Calculated properties

| compound | symmetry | system | functional | remark | result |
|---|---|---|---|---|---|
| Sc5S2(001) surface | C2/c | 15.5 Å film | HSE12s | - | density of states within about 0.2 eV of the Fermi level 0.763 states/eV per atom |
| InAl3P4 | Pm | Zn substituting for Al (site 2 of 3), 1 in 12 | SCAN | doubtful: it includes the strain energy of another functional's geometry | substitution energy 1.7 eV |
| Lu2Te3 (lutetium(III) telluride) | Fddd | (001) face, 18.9 Å film | GGA-PBEsol | - | surface energy 0.4 J/m2 |
| Ti3TaC2N2 | R-3m | neutral H_i, 32-atom cell | GGA-PBEsol | - | density of states within about 0.4 eV of the Fermi level 0.345 states/eV per atom |